* Ga4C2SSe [I-4, tetragonal]: PBEsol on HSE06 bands+SOC isotropic average of the electron mobility at T = 300 K 263.1 cm2/V·s, μn (⊥ c, T = 300 K) 309.6 cm2/V·s, 300 K electron mobility along the crystallographic c-axis 170.0 cm2/V·s, hole mobility μh at 300 K (averaged over directions) 91.83 cm2/V·s, basal-plane hole mobility at 300 K 96.44 cm2/V·s, c-axis hole mobility at 300 K 82.61 cm2/V·s
* MgZn2S3 [P3m1]: PBEsol on HSE06 bands+SOC isotropic average of the electron mobility at T = 300 K 348.6 cm2/V·s, μn (⊥ c, T = 300 K) 356.4 cm2/V·s, 300 K electron mobility along the crystallographic c-axis 333.1 cm2/V·s, hole mobility μh at 300 K (averaged over directions) 21.72 cm2/V·s, basal-plane hole mobility at 300 K 29.12 cm2/V·s, c-axis hole mobility at 300 K 6.917 cm2/V·s